Calculated properties

## Na<sub>2</sub>MoF<sub>6</sub> [P-31m, no. 162], -0.75% biaxial strain in the (10-10) plane
LDA results
total magnetic moment per atom: 0.22 μ_B/atom

## krypton [P6<sub>3</sub>/mmc, no. 194], at 1 GPa
TASK results
hole eff. mass (directional harmonic avg.): 2.357 m_e

## Ag<sub>2</sub>GeSSe<sub>2</sub> [Cmc2<sub>1</sub>, no. 36]
BEEF-vdW results
E<sub>f</sub>: -0.21 eV/atom

## Sc<sub>4</sub>AsSe<sub>3</sub> [Cmmm, no. 65], +1.5% uniaxial strain along [010]
r²SCAN results
longest center-to-vertex distance in the Se coordination polyhedron: 2.885 Å
mean lateral strain ε<sub>lat</sub>: -0.199 %

## TbOF [Cmme, no. 67]
WC results
total magnetic moment per atom: 0.00 μ_B/atom

## Ti3Ni3Si2Ge [P-6], on the lattice of Ti3Pd3Si2Ge
GGA-PBEsol results
density of states N(E) averaged over approximately E<sub>F</sub> ± 0.2 eV: 0.715 states/eV per atom

## TaW<sub>4</sub>MoN<sub>6</sub> [P-6m2, no. 187], +3% biaxial strain in the (11-20) plane
r²SCAN results
perpendicular strain ε<sub>⊥</sub> along the (11-20) normal: -1.802 %

## TaPt<sub>4</sub>Ni<sub>4</sub> [I4/mmm, no. 139]
PET-OMat-S (machine-learned potential) results
E<sub>f</sub>: -0.29 eV/atom